Sr2PdGa3 (P-6m2) by SevenNet-0 (machine-learned potential) -> Voigt–Reuss–Hill shear modulus 10.41 GPa, polycrystalline Young's modulus (Hill) 28.65 GPa, C11 68.09 GPa, C12 50.76 GPa, C13 24.35 GPa, C33 39.90 GPa
CaLaAgGa (F-43m) by PET-OMat-S (machine-learned potential) -> Voigt–Reuss–Hill shear modulus 21.58 GPa, polycrystalline Young's modulus (Hill) 56.00 GPa, C11 65.37 GPa, C12 36.34 GPa, C44 28.16 GPa, Hill-averaged Poisson ratio 0.297
BaPbPdSi2 (#107) by SevenNet-l3i5 (machine-learned potential) -> Voigt–Reuss–Hill shear modulus 19.26 GPa, polycrystalline Young's modulus (Hill) 52.00 GPa, C11 96.73 GPa, C12 41.73 GPa, C13 45.56 GPa, C33 67.36 GPa
Au3Hg2In3Te8 (#81) by GGA-PBEsol -> Voigt–Reuss–Hill shear modulus 15.01 GPa, polycrystalline Young's modulus (Hill) 40.77 GPa, C11 59.86 GPa, C12 42.15 GPa, C13 42.17 GPa, C33 59.27 GPa
MgHg2Zn2Se5 (I-4m2) by GGA-PBEsol -> Voigt–Reuss–Hill shear modulus 18.58 GPa, polycrystalline Young's modulus (Hill) 50.14 GPa, C11 85.39 GPa, C12 31.32 GPa, C13 48.35 GPa
FSSr (#12) by PET-MAD-S 1.6 (machine-learned potential) -> Voigt–Reuss–Hill shear modulus 23.88 GPa, polycrystalline Young's modulus (Hill) 60.41 GPa, Hill-averaged Poisson ratio 0.265, vL (polycrystal) 4.385 km s⁻¹, speed of sound (shear waves, polycrystal) 2.479 km s⁻¹, ΘD (elastic) 303.6 K
AsMgSbSn (#160) by SevenNet-l3i5 (machine-learned potential) -> Voigt–Reuss–Hill shear modulus 10.35 GPa, polycrystalline Young's modulus (Hill) 28.36 GPa, C11 59.86 GPa, C12 33.05 GPa, C13 22.61 GPa, C33 54.12 GPa
MgSe6Sr5 (#12) by PET-MAD-S 1.6 (machine-learned potential) -> Voigt–Reuss–Hill shear modulus 30.71 GPa, polycrystalline Young's modulus (Hill) 75.85 GPa, maximum phonon frequency at Γ (simulation cell) 197.6 1/cm, Hill-averaged Poisson ratio 0.235, vL (polycrystal) 4.460 km s⁻¹, speed of sound (shear waves, polycrystal) 2.625 km s⁻¹
Ba2HfSe4 (#139) by PET-OMAD-S+D3(BJ) (machine-learned potential) -> Voigt–Reuss–Hill shear modulus 25.97 GPa, polycrystalline Young's modulus (Hill) 67.56 GPa, C11 123.4 GPa, C12 20.38 GPa, C13 27.75 GPa, C33 110.3 GPa
In2Ga2PSb3 (P3m1) by PET-MAD-S 1.6 (machine-learned potential) -> Voigt–Reuss–Hill shear modulus 26.62 GPa, polycrystalline Young's modulus (Hill) 67.69 GPa, C11 86.26 GPa, C12 32.96 GPa, C13 24.74 GPa, C33 108.1 GPa
CaN3Ti2 (#71) by MACE-MPA-0 (machine-learned potential) -> Voigt–Reuss–Hill shear modulus 84.90 GPa, polycrystalline Young's modulus (Hill) 214.5 GPa, Hill-averaged Poisson ratio 0.263, vL (polycrystal) 8.012 km s⁻¹, speed of sound (shear waves, polycrystal) 4.542 km s⁻¹, ΘD (elastic) 657.5 K
C2MgO6Rb2 (#166) by PET-OMAD-S+D3(BJ) (machine-learned potential) -> Voigt–Reuss–Hill shear modulus 26.80 GPa, polycrystalline Young's modulus (Hill) 70.24 GPa, Hill-averaged Poisson ratio 0.310, vL (polycrystal) 5.078 km s⁻¹, speed of sound (shear waves, polycrystal) 2.663 km s⁻¹, ΘD (elastic) 381.1 K
BiF6HgNa (#143) by SevenNet-l3i5 (machine-learned potential) -> Voigt–Reuss–Hill shear modulus 23.20 GPa, polycrystalline Young's modulus (Hill) 62.66 GPa, C11 101.1 GPa, C12 49.13 GPa, C13 56.86 GPa, C33 99.47 GPa
Ir3Ru (#47) by PET-OMAD-S (machine-learned potential) -> Voigt–Reuss–Hill shear modulus 259.3 GPa, polycrystalline Young's modulus (Hill) 631.3 GPa, Hill-averaged Poisson ratio 0.217, vL (polycrystal) 5.948 km s⁻¹, speed of sound (shear waves, polycrystal) 3.575 km s⁻¹, ΘD (elastic) 490.0 K
AtCd2P (#122) by PET-MAD-S 1.6+D3(BJ) (machine-learned potential) -> Voigt–Reuss–Hill shear modulus 10.29 GPa, polycrystalline Young's modulus (Hill) 28.16 GPa, C11 42.62 GPa, C12 30.80 GPa, C13 31.94 GPa, C33 48.69 GPa
C3Ge4Si3Sn2 (#8) by PET-OMat-S (machine-learned potential) -> Voigt–Reuss–Hill shear modulus 46.28 GPa, polycrystalline Young's modulus (Hill) 117.2 GPa, maximum phonon frequency at Γ (simulation cell) 581.1 1/cm, energy of mixing ΔE_mix (reference states: Ge2SiC and Sn2SiC, both in space group P3m1) 9.451 meV/atom, Hill-averaged Poisson ratio 0.266, HV (empirical estimate) 6.989 GPa
AsIr2LaSi (#107) by PET-OMAD-S (machine-learned potential) -> Voigt–Reuss–Hill shear modulus 83.76 GPa, polycrystalline Young's modulus (Hill) 211.6 GPa, C11 268.4 GPa, C12 112.9 GPa, C13 91.86 GPa, C33 220.4 GPa
AuLa2Si3 (#187) by PET-OMat-S (machine-learned potential) -> Voigt–Reuss–Hill shear modulus 39.70 GPa, polycrystalline Young's modulus (Hill) 102.7 GPa, C11 135.1 GPa, C12 72.20 GPa, C13 55.64 GPa, C33 113.8 GPa
Ba2TiGeO6 (Fm-3m) by DFT-LDA -> Voigt–Reuss–Hill shear modulus 124.0 GPa, polycrystalline Young's modulus (Hill) 306.9 GPa, C11 329.6 GPa, C12 127.7 GPa, C44 142.2 GPa
Al5Ir4W (#123) by MACE-MPA-0 (machine-learned potential) -> Voigt–Reuss–Hill shear modulus 92.46 GPa, polycrystalline Young's modulus (Hill) 246.8 GPa, C11 340.0 GPa, C12 207.4 GPa, C13 206.0 GPa, C33 317.9 GPa
Be5Ti (#191) by SevenNet-l3i5 (machine-learned potential) -> Voigt–Reuss–Hill shear modulus 78.89 GPa, polycrystalline Young's modulus (Hill) 189.9 GPa, C11 206.5 GPa, C12 90.84 GPa, C13 41.90 GPa, C33 204.4 GPa
Cd4STe3 (Pmn21) by Stillinger-Weber (force field) -> Voigt–Reuss–Hill shear modulus 23.47 GPa, polycrystalline Young's modulus (Hill) 60.24 GPa, maximum phonon frequency at Γ (simulation cell) 337.8 1/cm, Hill-averaged Poisson ratio 0.283, vL (polycrystal) 3.689 km s⁻¹, speed of sound (shear waves, polycrystal) 2.029 km s⁻¹
ordered Ga0.625In0.375P (#156) by GFN1-xTB (tight binding) -> Voigt–Reuss–Hill shear modulus 33.80 GPa, polycrystalline Young's modulus (Hill) 87.55 GPa, C11 116.6 GPa, C12 48.25 GPa, C13 40.33 GPa, C33 152.2 GPa
CaCdYZn (#99) by PET-OMat-S (machine-learned potential) -> Voigt–Reuss–Hill shear modulus 25.48 GPa, polycrystalline Young's modulus (Hill) 63.48 GPa, C11 65.16 GPa, C12 32.43 GPa, C13 28.26 GPa, C33 66.21 GPa
GeMgNa2Te4 (#121) by PET-OMAD-S (machine-learned potential) -> Voigt–Reuss–Hill shear modulus 8.46 GPa, polycrystalline Young's modulus (Hill) 22.51 GPa, C11 27.52 GPa, C12 19.85 GPa, C13 12.90 GPa, C33 57.14 GPa
Mo2TaTiW4 (#115) by PET-MAD-S 1.6 (machine-learned potential) -> Voigt–Reuss–Hill shear modulus 91.60 GPa, polycrystalline Young's modulus (Hill) 238.8 GPa, C11 324.8 GPa, C12 140.4 GPa, C13 142.3 GPa, C33 323.7 GPa
θ-aluminum oxide (#12) by r²SCAN -> Voigt–Reuss–Hill shear modulus 115.4 GPa, polycrystalline Young's modulus (Hill) 292.1 GPa, maximum phonon frequency at Γ (simulation cell) 848.1 1/cm, Hill-averaged Poisson ratio 0.265, vL (polycrystal) 9.989 km s⁻¹, speed of sound (shear waves, polycrystal) 5.646 km s⁻¹; vs measured: Al2O3 (R-3c): shear modulus 160 GPa (ceramic, density 3.9 g/cm3), Poisson's ratio 0.21 (density 3.7 g/cm3, not fully dense), transverse speed of sound 6.39 km/s (ceramic, 99.6% dense, ultrasonic interferometry); Al2O3 (sapphire, R-3c): longitudinal speed of sound 11000 m/s (average value); Al2O3 (α, R-3c): Young's modulus 390 GPa (ceramic)
ordered GaGeTe0.75S0.25 (#6) by rVV10 -> Voigt–Reuss–Hill shear modulus 18.81 GPa, polycrystalline Young's modulus (Hill) 47.19 GPa, maximum phonon frequency at Γ (simulation cell) 277.0 1/cm, energy of mixing ΔE_mix (reference states: GaGeTe and GaGeS, both in space group R-3m) 7.891 meV/atom, Hill-averaged Poisson ratio 0.254
AgBiBr6Li2 (#146) by PET-MAD-S 1.6+D3(BJ) (machine-learned potential) -> Voigt–Reuss–Hill shear modulus 9.03 GPa, polycrystalline Young's modulus (Hill) 24.30 GPa, C11 39.84 GPa, C12 21.06 GPa, C13 19.16 GPa, C33 38.75 GPa
ordered In0.25Ga0.75P0.25Sb0.75 (#156) by PET-OMat-S (machine-learned potential) -> Voigt–Reuss–Hill shear modulus 22.23 GPa, polycrystalline Young's modulus (Hill) 57.06 GPa, C11 73.36 GPa, C12 30.40 GPa, C13 23.73 GPa, C33 94.02 GPa
Cs2S2Se (#36) by PET-OMat-S (machine-learned potential) -> Voigt–Reuss–Hill shear modulus 5.49 GPa, polycrystalline Young's modulus (Hill) 14.09 GPa, Hill-averaged Poisson ratio 0.284, vL (polycrystal) 2.242 km s⁻¹, speed of sound (shear waves, polycrystal) 1.231 km s⁻¹, ΘD (elastic) 122.1 K
F6Rb3Sb (#146) by PET-MAD-S 1.6 (machine-learned potential) -> Voigt–Reuss–Hill shear modulus 6.24 GPa, polycrystalline Young's modulus (Hill) 17.30 GPa, C11 47.87 GPa, C12 29.67 GPa, C13 14.09 GPa, C33 31.36 GPa